Calculated properties

Compound	Symmetry	System	experiment	Functional	Remark	Result
MgZnGa4O8	C2/m	neutral Ga vacancy (6-fold site), 28-atom cell	undoped Zn0.5Mg0.5Ga2O4 (alloy, spinel, Fd-3m): optical gap = 4.75 eV (single crystal, optical absorption)	hybrid DFT (HSE06)	-	computed widest band gap in the vicinity of the Fermi level 2.030 eV; computed electronic gap between occupied and empty levels 0.000 eV; total spin magnetic moment of the cell 3 μ_B; maximum local spin moment 0.678 μ_B
triclinic GaBiO<sub>3</sub>	No. 2	neutral missing bismuth atom, 30-site supercell	-	DD-RSH-CAM	doubtful	computed widest band gap in the vicinity of the Fermi level 4.127 eV
monoclinic Na<sub>3</sub>Fr<sub>2</sub>Br<sub>5</sub>	No. 12	neutral hydrogen interstitial defect, 30-site supercell	-	HISS	-	computed widest band gap in the vicinity of the Fermi level 4.134 eV; computed electronic gap between occupied and empty levels 4.134 eV; total spin magnetic moment of the cell 1 μ_B; maximum local spin moment 0.778 μ_B
benitoite-type BaSi<sub>4</sub>O<sub>9</sub>	-	tellurium incorporated on the silicon sublattice (6-fold site), sublattice concentration 1/8	-	hybrid DFT (HSE06)	-	computed widest band gap in the vicinity of the Fermi level 4.917 eV; computed electronic gap between occupied and empty levels 4.917 eV